Boltzmann equation in r2SCAN+rVV10, with Mg's mass set to 65.4 gives MgZn3O4 [Cm] (temperature: 300, grain: 20, mass of: Mg, mass: 65.4) an off-diagonal share of the phonon thermal conductivity at room temperature from r2SCAN Boltzmann transport with one atomic species assigned a different mass of 0.52 %, a Γ_4ph/Γ_total of heat-carrying phonons at room temperature (r2SCAN, BTE, mass of one element changed) of 10.9 %, a phonon mean free path at 50% cumulative lattice thermal conductivity at room temperature (BTE, r2SCAN, one element's mass changed) of 89.1 nm, a κ_L along a at room temperature (BTE, r2SCAN, one element's mass modified) of 38.67 W/(m·K), a b-axis lattice thermal conductivity at room temperature (BTE, r2SCAN) with the atomic mass of one element changed of 40.59 W/(m·K) and a phonon thermal conductivity in the c direction at room temperature from the BTE with r2SCAN force constants and one element assigned a different mass of 36.00 W/(m·K).
Boltzmann equation in r2SCAN, with Sr's mass set to 22 predicts that SrY2O4 [Pnma] (temperature: 300, mass of: Sr, mass: 22.0) has an off-diagonal share of the phonon thermal conductivity at room temperature from r2SCAN Boltzmann transport with one atomic species assigned a different mass of 9.53 %, a Γ_4ph/Γ_total of heat-carrying phonons at room temperature (r2SCAN, BTE, mass of one element changed) of 9.8 %, a phonon mean free path at 50% cumulative lattice thermal conductivity at room temperature (BTE, r2SCAN, one element's mass changed) of 18.6 nm, a κ_L along a at room temperature (BTE, r2SCAN, one element's mass modified) of 3.15 W/(m·K), a b-axis lattice thermal conductivity at room temperature (BTE, r2SCAN) with the atomic mass of one element changed of 8.81 W/(m·K) and a phonon thermal conductivity in the c direction at room temperature from the BTE with r2SCAN force constants and one element assigned a different mass of 3.10 W/(m·K).
Boltzmann equation in r2SCAN, with Ga's mass set to 46.4 predicts that CdGaON [Pmn21, orthorhombic] (temperature: 300, mass of: Ga, mass: 46.4) has an off-diagonal share of the phonon thermal conductivity at room temperature from r2SCAN Boltzmann transport with one atomic species assigned a different mass of 0.50 %, a Γ_4ph/Γ_total of heat-carrying phonons at room temperature (r2SCAN, BTE, mass of one element changed) of 9.2 %, a phonon mean free path at 50% cumulative lattice thermal conductivity at room temperature (BTE, r2SCAN, one element's mass changed) of 55.7 nm, a κ_L along a at room temperature (BTE, r2SCAN, one element's mass modified) of 28.10 W/(m·K), a b-axis lattice thermal conductivity at room temperature (BTE, r2SCAN) with the atomic mass of one element changed of 15.60 W/(m·K) and a phonon thermal conductivity in the c direction at room temperature from the BTE with r2SCAN force constants and one element assigned a different mass of 19.98 W/(m·K).
Boltzmann equation in r2SCAN, with Sn's mass set to 72.6 gives Al2SnO4F2 [Pnma, orthorhombic] (temperature: 300, mass of: Sn, mass: 72.6) an off-diagonal share of the phonon thermal conductivity at room temperature from r2SCAN Boltzmann transport with one atomic species assigned a different mass of 6.50 %, a Γ_4ph/Γ_total of heat-carrying phonons at room temperature (r2SCAN, BTE, mass of one element changed) of 3.0 %, a phonon mean free path at 50% cumulative lattice thermal conductivity at room temperature (BTE, r2SCAN, one element's mass changed) of 44.2 nm, a κ_L along a at room temperature (BTE, r2SCAN, one element's mass modified) of 8.93 W/(m·K), a b-axis lattice thermal conductivity at room temperature (BTE, r2SCAN) with the atomic mass of one element changed of 10.19 W/(m·K) and a phonon thermal conductivity in the c direction at room temperature from the BTE with r2SCAN force constants and one element assigned a different mass of 8.89 W/(m·K).